First-principles data

S at the Σ3 (111)[1-10] symmetric tilt grain boundary (coherent twin) in fcc Rh, substituting for Rh, 5.33 solute atoms per nm²
functional: DFT (r2SCAN)
nearest-neighbor S-Rh distance (shortest): 2.31 angstrom
Bader charge qB of the S impurity: -0.34 e
GB expansion along the plane normal, referenced to the clean GB: 0.06 angstrom